When an O atom (bonded to 2 In and 1 Zn; 2.89 Å from the defect) at interstitial H (charge -1; as H on metal; nearest metals In at 1.8 Å, In at 2.8 Å, Zn at 3.1 Å, Ga at 3.1 Å and Zn at 3.3 Å) in amorphous InGaZnO4 generated with a cooling rate of 270 K/ps is calculated with r2SCAN (remark: such values missed their lab check; a learned potential made the glass; usually not the lowest form at this charge), the C_Q(¹⁷O) is 4.52 MHz and the EFG asymmetry parameter η is 0.50.
We ran ωB97M-V//ωB97X-D3(BJ) on the unimolecular decomposition of the free TiBr3 cation to Br + TiBr2⁺ (remark: not checked against measurements; unsure, as CCSD(T) disagrees) and found that its energy of dissociation at 0 K is 2.71 eV.
When MgCp2 adsorbed on amorphous SiO2 with 4.1 OH per nm² (coverage 0.69 × 10¹⁴ cm⁻², molecular state) is calculated with r²SCAN+rVV10 (remark: partly dissociated, with a bond stretched by over 18%; one small patch, and a learned potential made the glass; the surface is metastable, as it has a lower form), the distortion energy of the surface on adsorption is 0.73 eV, the E_def(adsorbate) is 1.41 eV, the interaction energy of the deformed adsorbate and surface is -3.05 eV and the nonlocal dispersion component of E_ads is -0.47 eV.
We ran HSE06 on r²SCAN geometries on an O atom (bonded to 2 In and 2 Zn at 1.89 to 2.26 Å) in amorphous InZnO_x (In/Zn = 1/3) (quenched structure 3, no defects) (remark: such values missed their lab check; a learned potential made the glass) and found that its C_Q(¹⁷O) is 2.36 MHz.
When Ru at the Ga position (Ru_Ga) in zincblende gallium monophosphide (#216) is calculated with HSE06 (remark: a charge may not be stable), the lowest stable defect charge state is -2 e.
When adsorbed HN(CH3)2 on Ni/Si-terminated NiSi(111) is calculated with RPBE//rev-vdW-DF2 (remark: the same calculation in rev-vdW-DF2 missed its lab check on binding energies), the G_ads (harmonic), 10 Pa, 200 °C is 0.61 eV, the G_ads (harmonic), 10 Pa, 300 °C is 0.87 eV and the G_ads (harmonic), 10 Pa, 400 °C is 1.12 eV.
When gaseous Mo(O2CH)2 (name: bis(formato)molybdenum) is calculated with B2GP-PLYP-D3(BJ)//ωB97X-D3(BJ) (remark: not checked against measurements; a ground state's spin is unsure), the adiabatic electron affinity (rearranged anion) is 0.66 eV and the vertical detachment energy of the rearranged anion is 2.67 eV.
We ran r²SCAN+rVV10 on (1-ethyl-1,4-cyclohexadiene)(ethylbenzene)ruthenium adsorbed on a full inhibitor layer of butanal (bound by butanal → C4H7O* + ½ H2; 5.6 per nm²), less one molecule per cell, on clean TiN(100) (in-plane cell area 1.78 nm²) and found that its d(C_mol···H_inh), shortest is 2.63 angstrom, its height of the precursor Ru atom above the topmost heavy atom of the undisturbed layer is 1.5 angstrom and its q_Bader of the adsorbed molecule is 0.01 e.
When electron-impact cracking of VCl3(NCO) gas to VCl2(NCO)⁺ + Cl + 2e⁻ is calculated with PBE0-D3(BJ)//ωB97X-D3(BJ) (remark: not checked against measurements), the thermochemical onset at 0 K is 12.07 eV.
We ran HSE06 on the Ti-vacancy pair (Ti_Si–V_C) in 4H-carborundum (4H polytype, charge -1, spin 1/2, on the hexagonal site of C and the quasi-cubic site of Si, about Cs symmetry, nucleus: Si with 4 C at 1.85 to 1.89 Å, 3.12 Å from the atom with the most spin, mean of 2 alike) (remark: the isotropic part lacks core polarization) and found that its ²⁹Si Fermi contact term is -10.8 MHz and its anisotropic part b of the silicon-29 hyperfine interaction (where A∥ = a + 2b) is 0.37 MHz.
When an O atom (in C3H5O2; bonded to C, and to Zr of the surface) of reacted EtCOOH (split into C3H5O2 (on Zr) and H (on O)) on hydroxylated (-111) face of monoclinic-phase ZrO2 bearing 4.5 bridging OH groups per square nanometer (adsorbed at a surface density of 0.75 × 10¹⁴ per cm²) is calculated with PBEsol ΔSCF on r²SCAN+rVV10 geometries (remark: not checked against measurements; other products may be lower), the core-level O 1s binding-energy shift (relative to O bonded to C in gaseous EtCOOH) is -1.89 eV.
We ran r²SCAN with semicore states on an In atom (bonded to 5 O at 2.09 to 2.27 Å) in amorphous In-Ga-Zn oxide (In:Ga:Zn = 5:1:3) (defect-free, quenched sample 1) (remark: such values missed their lab check, which had only other elements; a learned potential made the glass; the sign means little, as η is near 1) and found that its C_Q(¹¹⁵In) is 256 MHz.
When a C atom (bonded to 2 C and O) of intact adsorbed acetylacetone (enol) on bare AlN(10-10) (coverage 1.08 per nm²) is calculated with r²SCAN on r²SCAN+rVV10 geometries (remark: at best metastable, as a reacted form is lower), the atoms-in-molecules (AIM) charge on C in the ground state is 0.45 e, the Bader charge of C with the core hole (hole charge included) is -0.61 e and the change in adsorbate Bader electron population from the ground state to the core-hole state (overestimates electron transfer) is 0.24.
When a +2 charged peroxide defect (self-trapped holes) in amorphous indium gallium zinc oxide (In:Ga:Zn = 3:1:2) (in a few-Å radius around a VBM O site, initial first shell: 3 Zn at 1.93, 1.95, 2.12 Å and 1 In at 2.22 Å) is calculated with HSE06 (relaxed in HSE06) (remark: a learned potential made the glass; not checked against measurements, and a related check on crystals missed; one site in one model), the correlation energy U including structural relaxation is -0.01 eV.
We ran HSE06-D3(BJ)//r²SCAN+rVV10 on the reaction P (adatom) + Sb (top layer) → P (top layer) + Sb (adatom) (an adatom's exchange into the top layer) on unpassivated clean GaSb(110) surface (in-plane supercell area 1.58 nm²) (remark: not checked against measurements; a lower path may exist) and found that its activation barrier is 0.50 eV and its E_a,rev is 0.68 eV.
When Au at the Si position (Au_Si) in tantalum disilicide (#180) is calculated with r2SCAN, the partial charge on gold from Bader analysis is -1.10 e, the atomic magnetic moment of gold is 0.0 μ_B, the V_rel is 7.6 Å³, the nearest Au–Si separation is 2.57 angstrom and the nearest Au–Ta separation is 2.71 angstrom.